formula, system, theory, remark, transition level above valence band (+2/+1) [eV], transition level above valence band (+1/0) [eV], transition level above valence band (0/-1) [eV], transition level above valence band (+2/0) [eV]
amorphous N57.14Si42.86, "F_N center, site average", DFT (r2SCAN), the same calculation in HSE06 failed its lab check in oxides; a learned potential made the glass, 0.95, -0.02, 2.20, 0.47